When a Zr atom (bonded to 6 O at 2.06 to 2.26 Å; 2.4 Å from the defect's centre; 4.7 Å into the amorphous ZrO2 from the interface) at an O vacancy (charge +2; 5.7 Å into the amorphous ZrO2 from the interface) in a stack of amorphous Al2O3 capped with amorphous ZrO2 is calculated with PBEsol ΔSCF on HSE06 geometries (remark: atoms' shifts narrowly missed their lab check; one small model of the interface; includes a wider rearrangement of the stack), the core-level Zr 3d binding-energy shift (relative to the same atom without the defect) is 0.42 eV, the initial-state part of the Zr 3d shift (relative to the same atom without the defect) is 0.50 eV and the final-state (screening) part of the Zr 3d shift (relative to the same atom without the defect) is -0.08 eV.

We ran HSE06 ΔSCF on r2SCAN geometries on the vacancy–La complex (Vac_O–La_Hf) in HfZrO4 (Pc) (polar orthorhombic phase, Hf and Zr in alternate (001) planes, charge -3, on the O site with 2 Hf at 2.04 to 2.13 Å and 1 Zr at 2.17 Å, atom: Zr with 6 O at 2.07 to 2.58 Å, 2.0 Å from the defect) (remark: such values missed their lab check, which had only other elements; less sure, as charge may have moved towards the hole) and found that its core-level Zr 3d binding-energy shift (relative to the perfect crystal) is -2.68 eV.

When a Zr atom (bonded to 6 O at 2.09 to 2.44 Å and 1 Cl at 2.45 Å; bonded to the added Cl; 1.8 Å into the orthorhombic Hf0.5Zr0.5O2 from the interface) at an O vacancy with added Cl (charge -1; 0.6 Å into the orthorhombic Hf0.5Zr0.5O2 from the interface) in a stack of amorphous SiO2 with an orthorhombic Hf0.5Zr0.5O2(100) overlayer is calculated with PBEsol ΔSCF on HSE06 geometries (remark: atoms' shifts narrowly missed their lab check; one small model of the interface; the alloy is an ordered stand-in), the core-level Zr 3d binding-energy shift (relative to the same atom without the defect) is -1.70 eV, the initial-state part of the Zr 3d shift (relative to the same atom without the defect) is -0.89 eV and the final-state (screening) part of the Zr 3d shift (relative to the same atom without the defect) is -0.81 eV.